Computed values

1. alpha-cristobalite SiO2 (101) surface, single silanol coverage 4.9 /nm², reaction O-Zr(C5H5)(NMe2)2* + H → O-Zr(C5H5)(NMe2)* + HNMe2 (ligand's removal by a hydrogen atom; following O-H* + ZrCp(NMe2)3 → O-Zr(C5H5)(NMe2)2* + HNMe2; the grafted Zr is bonded to one O of the surface), cell cross-section 1.63 nm² parallel to the surface: HSE06-D3(BJ)//r2SCAN+rVV10 (remark: not checked against measurements; the surface has already gained unpaired spins) surface reaction barrier from the adsorbed reactant, E_act 0.09 eV